First-principles data

compound, system, method, remark, result
"gallium zinc oxide (amorphous, 1 Ga per 5 Zn)", "O atom (neighbours Ga at 1.85 Å (which has 4 O), Zn at 1.91 Å (4 O), Zn at 1.98 Å (3 O); 2.44 Å from the defect) at an O vacancy (charge 0; the missing O was bonded to 1 Ga and 3 Zn; nearest metals Zn at 1.3 Å, Zn at 1.6 Å, Zn at 1.8 Å, Ga at 2.3 Å and Zn at 3.3 Å)", r2SCAN meta-GGA, not checked against measurements; a learned potential made the glass; with the core hole its sign may differ, "O 1s binding energy shift in the initial-state approximation, relative to the O mean in the pristine film -0.14 eV; initial-state oxygen 1s core-electron binding energy minus that of the same atom without the defect 0.28 eV"
"indium gallium oxide (amorphous, 1 In per 2 Ga)", "O atom (bonded to 2 In and 1 Ga; 2.72 Å from the defect) at interstitial H (charge -1; as H on metal; nearest metals In at 1.8 Å, Ga at 2.1 Å, Ga at 3.1 Å, Ga at 3.4 Å and Ga at 3.7 Å)", r2SCAN meta-GGA, "not checked against measurements; a learned potential made the glass; usually not the lowest form at this charge; without the cell's charged background, about 0.2 eV higher per unit of positive charge; with the core hole its sign may differ", "O 1s binding energy shift in the initial-state approximation, relative to the O mean in the pristine film -0.02 eV; initial-state oxygen 1s core-electron binding energy minus that of the same atom without the defect -0.19 eV"
amorphous indium gallium zinc oxide with an atomic ratio of In:Ga:Zn = 1:1:2, "O atom (bonded to 1 In, 1 Ga and 2 Zn; 3.04 Å from the defect) at an O vacancy (charge 0; the missing O was bonded to 1 Ga and 2 Zn; nearest metals Ga at 1.5 Å, Zn at 1.6 Å, Zn at 1.7 Å, Zn at 3.2 Å and Ga at 3.3 Å)", r2SCAN meta-GGA, not checked against measurements; a learned potential made the glass; with the core hole its sign may differ, "O 1s binding energy shift in the initial-state approximation, relative to the O mean in the pristine film -0.04 eV; initial-state oxygen 1s core-electron binding energy minus that of the same atom without the defect 0.00 eV"
amorphous InGaZnO4, "O atom (bonded to 2 In and 1 Zn; 2.86 Å from the defect) at an O vacancy (charge +2; the missing O was bonded to 1 In, 1 Ga and 1 Zn; nearest metals Zn at 2.0 Å, Ga at 2.3 Å, In at 2.5 Å, Ga at 3.1 Å and Ga at 3.3 Å)", r2SCAN meta-GGA, "not checked against measurements; a learned potential made the glass; without the cell's charged background, about 0.2 eV higher per unit of positive charge; with the core hole its sign may differ", "O 1s binding energy shift in the initial-state approximation, relative to the O mean in the pristine film -0.33 eV; initial-state oxygen 1s core-electron binding energy minus that of the same atom without the defect 0.29 eV"
"indium zinc oxide (amorphous, 1 In per 2 Zn)", "O atom (neighbours Zn at 2.03 Å (which has 5 O), In at 2.09 Å (3 O), In at 2.11 Å (5 O), Zn at 2.14 Å (4 O); 2.93 Å from the defect) at an O vacancy (charge 0; the missing O was bonded to 3 In and 1 Zn; nearest metals In at 1.2 Å, Zn at 2.1 Å, In at 2.3 Å, In at 3.1 Å and In at 3.2 Å)", r2SCAN meta-GGA, not checked against measurements; a learned potential made the glass; the structure isn't a minimum in HSE06; with the core hole its sign may differ, "O 1s binding energy shift in the initial-state approximation, relative to the O mean in the pristine film -0.23 eV; initial-state oxygen 1s core-electron binding energy minus that of the same atom without the defect -0.30 eV"
amorphous indium gallium zinc oxide with an atomic ratio of In:Ga:Zn = 3:1:2, "O atom (bonded to 1 In, 1 Ga and 1 Zn; 3.70 Å from the defect) at an O vacancy holding one H (charge -1; as H on metal; the missing O was bonded to 4 In; nearest metals In at 1.9 Å, In at 2.0 Å, In at 2.3 Å, In at 2.3 Å and Ga at 3.5 Å)", r2SCAN meta-GGA, "not checked against measurements; a learned potential made the glass; metals trap two of the electrons, and in HSE06 such forms are almost never as stable as charge +1; without the cell's charged background, about 0.2 eV higher per unit of positive charge; with the core hole its sign may differ", "O 1s binding energy shift in the initial-state approximation, relative to the O mean in the pristine film -0.34 eV; initial-state oxygen 1s core-electron binding energy minus that of the same atom without the defect -0.19 eV"
amorphous indium gallium zinc oxide with an atomic ratio of In:Ga:Zn = 1:1:4, "O atom (bonded to 4 Zn; 3.50 Å from the defect) at an O vacancy holding two H (charge +2; as one H on metal and a hydroxyl; the missing O was bonded to 1 In and 3 Zn; nearest metals Zn at 1.9 Å, Zn at 2.0 Å, Zn at 2.4 Å, In at 2.6 Å and Ga at 3.1 Å)", r2SCAN meta-GGA, "not checked against measurements; a learned potential made the glass; without the cell's charged background, about 0.2 eV higher per unit of positive charge; with the core hole its sign may differ", "O 1s binding energy shift in the initial-state approximation, relative to the O mean in the pristine film 0.28 eV; initial-state oxygen 1s core-electron binding energy minus that of the same atom without the defect 0.16 eV"
amorphous Ga₂O₃, "O atom (bonded to 3 Ga; 2.70 Å from the defect) at interstitial H (charge -1; as H on metal; nearest metals Ga at 1.6 Å, Ga at 1.9 Å, Ga at 2.8 Å, Ga at 2.9 Å and Ga at 2.9 Å)", r2SCAN meta-GGA, "not checked against measurements; a learned potential made the glass; usually not the lowest form at this charge; without the cell's charged background, about 0.2 eV higher per unit of positive charge; with the core hole its sign may differ", "O 1s binding energy shift in the initial-state approximation, relative to the O mean in the pristine film 0.03 eV; initial-state oxygen 1s core-electron binding energy minus that of the same atom without the defect -0.16 eV"
amorphous In-Ga-Zn oxide (In:Ga:Zn = 1:3:2), "O atom (bonded to 1 Ga and 2 Zn; 3.20 Å from the defect) at an O vacancy (charge 0; the missing O was bonded to 3 In and 1 Ga; nearest metals Ga at 1.7 Å, In at 2.2 Å, In at 2.5 Å, In at 2.6 Å and Zn at 3.1 Å)", r2SCAN meta-GGA, not checked against measurements; a learned potential made the glass; with the core hole its sign may differ, "O 1s binding energy shift in the initial-state approximation, relative to the O mean in the pristine film -0.41 eV; initial-state oxygen 1s core-electron binding energy minus that of the same atom without the defect -0.15 eV"
amorphous indium gallium zinc oxide with an atomic ratio of In:Ga:Zn = 3:1:1, "O atom (bonded to 2 In and 1 Zn; to 3 In and 1 Zn without the defect; 3.61 Å from the defect) at interstitial H (charge +1; as a hydroxyl; nearest metals In at 2.6 Å, In at 2.7 Å, Zn at 2.9 Å, In at 2.9 Å and In at 3.1 Å)", r2SCAN meta-GGA, "not checked against measurements; a learned potential made the glass; without the cell's charged background, about 0.2 eV higher per unit of positive charge; with the core hole its sign may differ", "O 1s binding energy shift in the initial-state approximation, relative to the O mean in the pristine film -0.39 eV; initial-state oxygen 1s core-electron binding energy minus that of the same atom without the defect 0.02 eV"
"indium gallium oxide (amorphous, 1 In per 5 Ga)", "O atom (bonded to 3 Ga; 2.91 Å from the defect) at an O vacancy (charge +2; the missing O was bonded to 1 In and 2 Ga; nearest metals Ga at 2.0 Å, In at 2.4 Å, Ga at 2.5 Å, Ga at 3.4 Å and Ga at 3.7 Å)", r2SCAN meta-GGA, "not checked against measurements; a learned potential made the glass; the structure isn't a minimum in HSE06; includes a lasting rearrangement of the glass; without the cell's charged background, about 0.2 eV higher per unit of positive charge; with the core hole its sign may differ", "O 1s binding energy shift in the initial-state approximation, relative to the O mean in the pristine film 0.81 eV; initial-state oxygen 1s core-electron binding energy minus that of the same atom without the defect 0.40 eV"
amorphous In-Ga-Zn oxide (In:Ga:Zn = 2:2:1), "O atom (bonded to 1 In and 2 Ga; 3.74 Å from the defect) at interstitial H (charge -1; as H on metal; nearest metals Ga at 1.8 Å, In at 1.9 Å, Ga at 2.8 Å, In at 3.1 Å and In at 3.3 Å)", r2SCAN meta-GGA, "not checked against measurements; a learned potential made the glass; usually not the lowest form at this charge; without the cell's charged background, about 0.2 eV higher per unit of positive charge; with the core hole its sign may differ", "O 1s binding energy shift in the initial-state approximation, relative to the O mean in the pristine film -0.05 eV; initial-state oxygen 1s core-electron binding energy minus that of the same atom without the defect -0.31 eV"
"indium zinc oxide (amorphous, 1 In per 5 Zn)", "O atom (bonded to 4 Zn; 2.76 Å from the defect) at an O vacancy holding one H (charge +1; as H on metal; the missing O was bonded to 1 In and 4 Zn; nearest metals Zn at 1.8 Å, Zn at 2.2 Å, In at 2.2 Å, Zn at 2.6 Å and Zn at 2.7 Å)", r2SCAN meta-GGA, "not checked against measurements; a learned potential made the glass; without the cell's charged background, about 0.2 eV higher per unit of positive charge; with the core hole its sign may differ", "O 1s binding energy shift in the initial-state approximation, relative to the O mean in the pristine film 0.47 eV; initial-state oxygen 1s core-electron binding energy minus that of the same atom without the defect 0.23 eV"
amorphous indium gallium zinc oxide with an atomic ratio of In:Ga:Zn = 5:1:6, "O atom (bonded to 1 In, 1 Ga and 1 Zn; 3.28 Å from the defect) at an O vacancy holding one H (charge +1; as H on metal; the missing O was bonded to 2 In and 2 Zn; nearest metals Zn at 2.0 Å, In at 2.2 Å, Zn at 2.2 Å, In at 2.3 Å and Ga at 3.7 Å)", r2SCAN meta-GGA, "not checked against measurements; a learned potential made the glass; without the cell's charged background, about 0.2 eV higher per unit of positive charge; with the core hole its sign may differ", "O 1s binding energy shift in the initial-state approximation, relative to the O mean in the pristine film -0.36 eV; initial-state oxygen 1s core-electron binding energy minus that of the same atom without the defect 0.20 eV"
amorphous indium gallium zinc oxide with an atomic ratio of In:Ga:Zn = 4:1:1, "O atom (bonded to 2 In and 2 Zn; 2.55 Å from the defect) at an O vacancy (charge +2; the missing O was bonded to 2 In, 1 Ga and 1 Zn; nearest metals Ga at 2.3 Å, In at 2.3 Å, In at 2.5 Å, Zn at 2.7 Å and In at 3.6 Å)", r2SCAN meta-GGA, "not checked against measurements; a learned potential made the glass; includes a lasting rearrangement of the glass; without the cell's charged background, about 0.2 eV higher per unit of positive charge; with the core hole its sign may differ", "O 1s binding energy shift in the initial-state approximation, relative to the O mean in the pristine film 0.38 eV; initial-state oxygen 1s core-electron binding energy minus that of the same atom without the defect 0.47 eV"
"indium zinc oxide (amorphous, 1 In per 3 Zn)", "O atom (bonded to 1 In and 3 Zn; to 2 In and 2 Zn without the defect; 2.03 Å from the defect) at an O vacancy holding one H (charge -1; as H on metal; the missing O was bonded to 1 In and 3 Zn; nearest metals Zn at 1.5 Å, Zn at 2.0 Å, Zn at 2.1 Å, In at 2.1 Å and In at 3.5 Å)", r2SCAN meta-GGA, "not checked against measurements; a learned potential made the glass; it may ionize in a larger cell; metals trap two of the electrons, and in HSE06 such forms are almost never as stable as charge +1; without the cell's charged background, about 0.2 eV higher per unit of positive charge; with the core hole its sign may differ", "O 1s binding energy shift in the initial-state approximation, relative to the O mean in the pristine film 0.05 eV; initial-state oxygen 1s core-electron binding energy minus that of the same atom without the defect 0.12 eV"
amorphous indium gallium zinc oxide with an atomic ratio of In:Ga:Zn = 5:1:3, "O atom (neighbours Ga at 1.82 Å (which has 4 O), Ga at 1.87 Å (3 O), Zn at 2.04 Å (5 O); 3.13 Å from the defect) at an O vacancy (charge 0; the missing O was bonded to 1 Ga and 2 Zn; nearest metals Ga at 1.6 Å, Zn at 1.7 Å, Zn at 1.8 Å, In at 3.0 Å and Ga at 3.4 Å)", r2SCAN meta-GGA, not checked against measurements; a learned potential made the glass; with the core hole its sign may differ, "O 1s binding energy shift in the initial-state approximation, relative to the O mean in the pristine film -0.12 eV; initial-state oxygen 1s core-electron binding energy minus that of the same atom without the defect -0.19 eV"
amorphous In-Ga-Zn oxide (In:Ga:Zn = 1:3:6), "O atom (bonded to 1 In and 2 Zn; to 1 In and 3 Zn without the defect; 3.35 Å from the defect) at an O vacancy (charge +2; the missing O was bonded to 1 Ga and 3 Zn; nearest metals Zn at 2.1 Å, Ga at 2.3 Å, Zn at 2.5 Å, Zn at 2.6 Å and Zn at 3.1 Å)", r2SCAN meta-GGA, "not checked against measurements; a learned potential made the glass; includes a lasting rearrangement of the glass; without the cell's charged background, about 0.2 eV higher per unit of positive charge; with the core hole its sign may differ", "O 1s binding energy shift in the initial-state approximation, relative to the O mean in the pristine film -0.64 eV; initial-state oxygen 1s core-electron binding energy minus that of the same atom without the defect -0.26 eV"
amorphous indium gallium zinc oxide with an atomic ratio of In:Ga:Zn = 3:2:1, "O atom (bonded to 1 In, 1 Ga and 1 Zn; 3.77 Å from the defect) at an O vacancy holding one H (charge +1; as H on metal; the missing O was bonded to 2 In and 1 Zn; nearest metals In at 1.9 Å, Zn at 2.3 Å, In at 2.6 Å, Ga at 2.9 Å and Ga at 3.3 Å)", r2SCAN meta-GGA, "not checked against measurements; a learned potential made the glass; includes a lasting rearrangement of the glass; without the cell's charged background, about 0.2 eV higher per unit of positive charge; with the core hole its sign may differ", "O 1s binding energy shift in the initial-state approximation, relative to the O mean in the pristine film -0.86 eV; initial-state oxygen 1s core-electron binding energy minus that of the same atom without the defect 0.02 eV"
"indium gallium oxide (amorphous, 3 In per 1 Ga)", "O atom (of a hydroxyl; neighbours Ga at 1.92 Å (which has 3 O), In at 2.32 Å (6 O), In at 2.34 Å (6 O); H at 0.970 Å; 0.97 Å from the defect) at an O vacancy holding two H (charge +2; as one H on metal and a hydroxyl; the missing O was bonded to 2 In and 2 Ga; nearest metals Ga at 2.0 Å, In at 2.2 Å, Ga at 2.2 Å, In at 2.7 Å and Ga at 3.4 Å)", r2SCAN meta-GGA, "not checked against measurements; a learned potential made the glass; without the cell's charged background, about 0.2 eV higher per unit of positive charge; with the core hole its sign may differ", "O 1s binding energy shift in the initial-state approximation, relative to the O mean in the pristine film 1.53 eV; initial-state oxygen 1s core-electron binding energy minus that of the same atom without the defect 2.10 eV"
amorphous In-Ga-Zn oxide (In:Ga:Zn = 2:1:1), "O atom (bonded to 2 In and 2 Zn; 3.61 Å from the defect) at interstitial H (charge -1; as H on metal; nearest metals Zn at 1.7 Å, In at 1.9 Å, In at 2.6 Å, Zn at 2.7 Å and In at 3.0 Å)", r2SCAN meta-GGA, "not checked against measurements; a learned potential made the glass; usually not the lowest form at this charge; without the cell's charged background, about 0.2 eV higher per unit of positive charge; with the core hole its sign may differ", "O 1s binding energy shift in the initial-state approximation, relative to the O mean in the pristine film -0.20 eV; initial-state oxygen 1s core-electron binding energy minus that of the same atom without the defect -0.08 eV"
"gallium zinc oxide (amorphous, 1 Ga per 2 Zn)", "O atom (bonded to 2 Ga and 1 Zn; 2.66 Å from the defect) at interstitial H (charge +1; as a hydroxyl; nearest metals Ga at 2.4 Å, Zn at 2.4 Å, Zn at 2.4 Å, Zn at 2.7 Å and Zn at 2.9 Å)", r2SCAN meta-GGA, "not checked against measurements; a learned potential made the glass; includes a lasting rearrangement of the glass; without the cell's charged background, about 0.2 eV higher per unit of positive charge; with the core hole its sign may differ", "O 1s binding energy shift in the initial-state approximation, relative to the O mean in the pristine film -0.01 eV; initial-state oxygen 1s core-electron binding energy minus that of the same atom without the defect 0.30 eV"
amorphous indium gallium zinc oxide with an atomic ratio of In:Ga:Zn = 10:1:1, "O atom (bonded to 3 In; 3.95 Å from the defect) at interstitial H (charge +1; as a hydroxyl; nearest metals In at 2.6 Å, In at 2.7 Å, In at 2.8 Å, Ga at 3.0 Å and In at 3.2 Å)", r2SCAN meta-GGA, "not checked against measurements; a learned potential made the glass; without the cell's charged background, about 0.2 eV higher per unit of positive charge; with the core hole its sign may differ", "O 1s binding energy shift in the initial-state approximation, relative to the O mean in the pristine film -0.57 eV; initial-state oxygen 1s core-electron binding energy minus that of the same atom without the defect 0.28 eV"
amorphous In-Ga-Zn oxide (In:Ga:Zn = 1:4:1), "O atom (neighbours Ga at 1.86 Å (which has 4 O), Ga at 1.88 Å (4 O), Ga at 1.92 Å (4 O)), defect-free, quenched sample 2", r2SCAN meta-GGA, not checked against measurements; a learned potential made the glass, "O 1s binding energy shift in the initial-state approximation, relative to the O mean in the pristine film 0.36 eV"
amorphous indium gallium zinc oxide with an atomic ratio of In:Ga:Zn = 2:3:1, "O atom (bonded to 1 In and 2 Ga; 3.16 Å from the defect) at an O vacancy (charge 0; the missing O was bonded to 2 In, 1 Ga and 1 Zn; nearest metals Ga at 1.6 Å, In at 1.7 Å, Zn at 2.1 Å, In at 2.5 Å and In at 3.5 Å)", r2SCAN meta-GGA, not checked against measurements; a learned potential made the glass; with the core hole its sign may differ, "O 1s binding energy shift in the initial-state approximation, relative to the O mean in the pristine film 0.40 eV; initial-state oxygen 1s core-electron binding energy minus that of the same atom without the defect -0.15 eV"
amorphous indium gallium zinc oxide with an atomic ratio of In:Ga:Zn = 4:2:3, "O atom (bonded to 2 In and 2 Zn; 2.49 Å from the defect) at an O vacancy holding one H (charge -1; as H on metal; the missing O was bonded to 3 In and 1 Zn; nearest metals In at 1.9 Å, In at 2.2 Å, In at 2.2 Å, In at 2.4 Å and Zn at 2.9 Å)", r2SCAN meta-GGA, "not checked against measurements; a learned potential made the glass; it may ionize in a larger cell; metals trap two of the electrons, and in HSE06 such forms are almost never as stable as charge +1; without the cell's charged background, about 0.2 eV higher per unit of positive charge; with the core hole its sign may differ", "O 1s binding energy shift in the initial-state approximation, relative to the O mean in the pristine film -0.60 eV; initial-state oxygen 1s core-electron binding energy minus that of the same atom without the defect -0.09 eV"
amorphous In-Ga-Zn oxide (In:Ga:Zn = 2:1:2), "O atom (bonded to 2 In, 1 Ga and 1 Zn; 2.66 Å from the defect) at interstitial H (charge -1; as H on metal; nearest metals Ga at 1.7 Å, Ga at 1.8 Å, In at 2.7 Å, Zn at 3.0 Å and Ga at 3.3 Å)", r2SCAN meta-GGA, "not checked against measurements; a learned potential made the glass; usually not the lowest form at this charge; without the cell's charged background, about 0.2 eV higher per unit of positive charge; with the core hole its sign may differ", "O 1s binding energy shift in the initial-state approximation, relative to the O mean in the pristine film -0.19 eV; initial-state oxygen 1s core-electron binding energy minus that of the same atom without the defect -0.03 eV"
"gallium zinc oxide (amorphous, 1 Ga per 1 Zn)", "O atom (bonded to 1 Ga and 3 Zn; 3.01 Å from the defect) at an O vacancy holding one H (charge +1; as H on metal; the missing O was bonded to 1 Ga and 3 Zn; nearest metals Zn at 1.7 Å, Zn at 1.8 Å, Zn at 2.6 Å, Ga at 3.2 Å and Ga at 3.2 Å)", r2SCAN meta-GGA, "not checked against measurements; a learned potential made the glass; includes a lasting rearrangement of the glass; without the cell's charged background, about 0.2 eV higher per unit of positive charge; with the core hole its sign may differ", "O 1s binding energy shift in the initial-state approximation, relative to the O mean in the pristine film 0.36 eV; initial-state oxygen 1s core-electron binding energy minus that of the same atom without the defect 0.28 eV"
amorphous indium gallium zinc oxide with an atomic ratio of In:Ga:Zn = 1:2:1, "O atom (bonded to 1 In and 2 Ga; 3.32 Å from the defect) at an O vacancy (charge 0; the missing O was bonded to 3 In and 1 Ga; nearest metals In at 1.3 Å, Ga at 2.0 Å, In at 2.4 Å, In at 2.5 Å and Zn at 3.1 Å)", r2SCAN meta-GGA, not checked against measurements; a learned potential made the glass; with the core hole its sign may differ, "O 1s binding energy shift in the initial-state approximation, relative to the O mean in the pristine film 0.28 eV; initial-state oxygen 1s core-electron binding energy minus that of the same atom without the defect -0.18 eV"